Simulation summary

| Formula | Space group | System | Functional | Electron affinity (EA) [eV] |
|---|---|---|---|---|
| Al2Si2O7 | C2/m | (010) surface, 8.1 Å film | r2SCAN meta-GGA | 2.65 |
| HfTiSnS6 | - | neutral titanium vacancy (VTi) in a sheet, 36 atoms/cell | HSE06 hybrid DFT | 5.43 |
| In2Te3 | P1 | sheet, 1 layer | OFR2 | 4.21 |
| ZrSn2Se6 | - | two-dimensional crystal | DFT-LDA | 6.08 |